compound  symmetry  system  theory  calculated band gap [eV]  lab value
Mg2CdHgTe4  #82  -3% biaxial strain in the (001) plane  DD-RSH-CAM  2.1  -
low quartz (SiO2)  -  -  rSCAN  6.3  band gap 9.0 eV (quartz, approximate)
AgAlSnS4  #5  on the lattice of AgAlGeS4  HSE06  2.1  -
MgCdSeTe  #160  -  r²SCAN  1.5  -